First-principles data

rhombohedral Pt2NiRu3 intermetallic in #160 by r²SCAN+rVV10 -> density of states within about 0.2 eV of the Fermi energy 1.150 states/eV per atom
hexagonal Mg3Y3PtAgAl in #174 by PBEsol (remark: doubtful) -> density of states within about 0.2 eV of the Fermi energy 0.783 states/eV per atom
triclinic Pt3Ni2 intermetallic in #2, NSP calculation by LDA (remark: doubtful: it includes the strain energy of another functional's geometry) -> ΔE relative to the ferromagnetic (FM) start -16.40 meV per Ni atom
tetragonal Zr3As (zirconium arsenide) in #82 by PET-OMat-S (machine-learned potential) -> bulk modulus B0 114 GPa
triclinic C14H14PtO16 in #2 by r²SCAN+rVV10 -> electron effective mass 1.80 m_0
tetragonal Na2CdSiSe4 in #121 by WC -> E_form -0.70 eV per atom
monoclinic CuPtCo2O4 (copper platinum cobalt oxide) in #10 by LDA -> density of states within about 0.2 eV of the Fermi energy 0.313 states/eV per atom
HfNbS4 in P-3m1 by TASK -> density of states within about 0.4 eV of the Fermi energy 0.312 states/eV per atom